Simulation summary

Ba3SrTi4O12 (space group I4mm), (110) surface, ending in half a plane of O over Ba2Ti2O2, from the bulk band edges by HSE -> ionization energy 6.7 eV
NaSi (space group C2/c, monoclinic), substitutional nitrogen on the silicon site (N_{Si}), site 8f at 0.06 0.2 0.69 by r²SCAN with HSE06 band edges -> zero-phonon line energy E_ZPL for capture of a hole by the defect with charge -1 1.05 eV, lattice reorganization energy λ (h⁺ capture, initial q = -1) 0.32 eV, average phonon energy for hole capture in charge state -1 30 meV, classical hole capture barrier (q = -1) 0.43 eV, emission peak energy for radiative hole capture in charge state -1 0.73 eV, emission bandwidth at 300 K for hole capture by a center of charge -1 0.32 eV
HfSiO4 (space group I41/amd), Al on Si's site next to Y on Hf's site by HSE -> metastable acceptor ionization energy (0/-1) 0.44 eV, metastable acceptor level (0/-1) below Ec 6.80 eV
S4SiSn2 (space group P21/c, monoclinic), (010) face, outermost layer S, subsurface S and S, from the bulk band edges by HSE -> EA 3.6 eV